DFT results

formula & symmetry & case & functional & remark & result \\
\hline
surface step AlH2(N(CH3)2)* → AlH2* + N(CH3)2* on the Al/Ir-terminated IrAl(110) surface & - & - & RPBE//rev-vdW-DF2 & a bond is so stretched that an adsorbate may be little more than its pieces & activation energy from the adsorbed reactant 1.50 eV \\
an isolated pair of neutral Si and P atoms & - & lowest electronic state found, classical scattering by the repulsive part of the potential, by centre-of-mass energy & scalar-relativistic ωB97M-V & not checked against measurements & transport cross section at 100 eV 2.88 Å²; transport cross section at 300 eV 1.52 Å²; transport cross section at 1000 eV 0.702 Å²; transport cross section at 3000 eV 0.282 Å² \\
gas-phase reaction Ge(OMe)4 → GeH(OMe)3 + HCHO & - & - & CCSD(T)//PBE0-D3(BJ) & not checked against measurements & ΔH^‡(298 K), single step 278.4 kJ mol⁻¹ \\
C & Fd-3m & interstitial palladium & r2SCAN with HSE06 band edges & a lower state may be missing; a further charge may be stable & maximum stable charge state, q_max 2 e; lowest stable charge state -2 e \\
a-InZnO (In:Zn = 1:2) & - & In atom (bonded to 5 O; to 6 O without the defect; 3.17 Å from the defect) at an O vacancy holding one H (charge +1; as H on metal; the missing O was bonded to 3 In and 1 Zn; nearest metals Zn at 2.1 Å, In at 2.1 Å, In at 2.6 Å, In at 3.1 Å and In at 3.2 Å) & LAK on r2SCAN geometries & such values missed their lab check, which had only other elements; a learned potential made the glass & ¹¹⁵In C_Q 260 MHz \\
alpha-quartz SiO2 & P3221 & interstitial hydrogen, charge 0, spin 1/2, about C2 symmetry, nucleus: Si with 4 O at 1.61 Å, 3.62 Å from the atom with the most spin, mean of 2 alike & hybrid DFT (HSE06) & this charge is never the stable one & net unpaired spin inside the atomic Voronoi polyhedron 0.002 electrons; atomic p spin population ρp (PAW sphere) 0.001 electrons; d-projected spin magnetization within the atom's PAW sphere 0.001 electrons \\
*CH3C(CH)NCHCHN → *CH3C(C)NCHCHN + *H on the Al/Ni-terminated NiAl(110) facet & - & - & optB88-vdW//rev-vdW-DF2 & not checked against measurements & reaction energy E_rxn, non-interacting separate adsorbates 0.32 eV \\
bare Mo(110) vs. the (0001) face of β-Si3N4 with 6.0 OH and 6.0 NH per nm² & - & initial uptake of MoCl5 after the inhibitor ethanol (100 Pa; a layer with a one-molecule gap in each cell wherever it stays), under 10 Pa of precursor & transition-state theory on r2SCAN+rVV10 (no better than guessing on published processes) & this method missed its lab check on sticking probabilities; first steps on ideal surfaces, not a film's selectivity; the limits are for a further step that takes 1 s or no time; the slab has a lower form; this approach missed its lab check on selectivity; uptake on Mo(110) is rough; uptake on hydroxylated Si3N4 may be too high & lower limit of log10(uptake rate on Mo(110) / uptake rate on hydroxylated Si3N4) at 250 °C 0.0; upper-bound log₁₀ uptake-rate ratio, Mo(110)/hydroxylated Si3N4, at 250 °C 4.8 \\
wurtzite GaN with B on 12.5% of the cation sites & - & stress-free, one quasi-random Ga42B6N48 cell, single domain & DFT (LDA) & not checked against measurements; functionals disagree widely & piezoelectric stress coefficient e33 0.54 C m⁻² \\
gaseous AuMe2(PMe3) & - & name: dimethyl(trimethylphosphine)gold & binary-encounter-Bethe (BEB) theory on Hartree-Fock orbitals with an ωB97M-V threshold & not checked against measurements; Hartree-Fock's electronic state may differ from DFT's & electron-impact ionisation rate coefficient for Maxwellian electrons at kT = 2 eV 1.2e-15 m³/s; electron-impact ionisation rate coefficient for Maxwellian electrons at kT = 3 eV 6.7e-15 m³/s; electron-impact ionisation rate coefficient for Maxwellian electrons at kT = 5 eV 3.6e-14 m³/s; electron-impact ionisation rate coefficient for Maxwellian electrons at kT = 10 eV 1.7e-13 m³/s \\
InGaZnO4 (amorphous, quench rate = 270 K/ps) & - & Ga atom (bonded to 4 O; to 5 O without the defect; 2.35 Å from the defect) at an O vacancy holding one H (charge +1; as H on metal; the missing O was bonded to 2 In and 2 Ga; nearest metals Ga at 1.8 Å, In at 2.1 Å, Ga at 2.3 Å, In at 2.5 Å and In at 3.6 Å) & HSE06 on r2SCAN geometries & such values missed their lab check; a learned potential made the glass & ⁷¹Ga quadrupole coupling C_Q (eQV_zz/h) -14.5 MHz \\
single W adatom on hydroxylated α-Al2O3(0001), with 15.3 bridging OH per nm² & - & no reaction with the surface & DFT-PBEsol & the same calculation in r2SCAN+rVV10 missed its lab check & binding energy relative to the free atom (positive = bound) 1.12 eV \\
cluster of 3 Mg atoms on Si(111) terminated by a single H on each top Si atom & - & no reaction with the surface & r2SCAN+rVV10 & this method missed its lab check; the heaped form may be barely stable, or a saddle & energy of the heaped or upright form less the flat-lying form 0.31 eV \\
a-In–Ga–Zn–O with cation ratio In:Ga:Zn = 10:1:1 & - & In atom (neighbours O at 2.07, 2.08 and 2.09 Å; nearest metal In at 3.20 Å; 1.69 Å from the defect) with the most spin in its sphere at an O vacancy (charge +1; the missing O was bonded to 3 In; nearest metals In at 1.7 Å, In at 2.1 Å, In at 2.7 Å, In at 3.0 Å and In at 3.5 Å) & LAK on r2SCAN geometries & not checked against measurements; a learned potential made the glass; the structure isn't a minimum in HSE06; the isotropic part lacks core polarization; this form is never the stable one in HSE06 & isotropic hyperfine constant A_iso of ¹¹⁵In 3050 MHz; ¹¹⁵In hyperfine coupling tensor principal component (smallest in magnitude) 2947 MHz; A_mid(¹¹⁵In) (hyperfine principal value of intermediate magnitude) 2951 MHz; A_max(¹¹⁵In) (hyperfine principal value of largest magnitude) 3253 MHz \\
SiCl2 on hydroxylated monoclinic HfO2(-111) with 2.3 terminal and 2.3 bridging OH per nm² & - & not dissociated, surface concentration 0.76E14 cm-2 & HSE06-D3//r2SCAN+rVV10 & not checked against measurements; at best metastable, as a reacted form is lower in r2SCAN+rVV10 & E_ads (negative for stable adsorption) -1.88 eV \\
the aqueous half-reaction [MoOF4(OH)]⁻ + e⁻ ⇌ [MoOF4(OH)]²⁻ & - & - & LC-ωPBE-D3(BJ)/SMD//B3LYP-D4 with no outer waters and a literature proton hydration energy & the same calculation in ωB97M-V/SMD missed its lab check; the method's mean absolute error on like measurements is 0.44 V & E° vs SHE 0.43 V \\